First-principles data

GGA-PBE predicts that CaZrGa2Pb2 intermetallic in Amm2, no. 38 has a formation energy of -0.2 eV per atom.